When Ti3Ir2CuGaAl2 (Amm2) is calculated with GAM, the mean atomic volume is 15 Å3/atom.

When MgZn$_4$SSe$_4$ (I-4m2) (uniaxial [001] strain of +1%) is calculated with DFT-HSE06 (remark: without LO-TO splitting), the highest-frequency Γ mode without LO–TO splitting is 346 cm^-1.